Calculated properties

At the r2SCAN meta-GGA level, FeIr4Zn2Ge in P4/mmm shows a reflectance (450 nm) of 51 %, a reflectance (550 nm) of 51 %, a reflectance (633 nm) of 51 % and a reflectance (650 nm) of 52 %.
According to r²SCAN+U, ErMn2O5 in Pbam has an electron mass (along c) of 1.7 m_e, an electron mass (along b) of 17 m_e and an electron mass (along a) of 27 m_e.
At the r²SCAN+rVV10 level, SrBiAuSe3 in P21/m shows an elastic constant (C11) of 84.3 GPa, an elastic constant (C12) of 46.8 GPa, an elastic constant (C13) of 26.5 GPa, an elastic constant (C22) of 97.8 GPa, an elastic constant (C23) of 23.9 GPa and an elastic constant (C33) of 73.7 GPa.
At the r2SCAN meta-GGA level, HfPtAu in I4mm shows an interband ε2 (3 eV) of 15 and an interband ε2 (5 eV) of 17.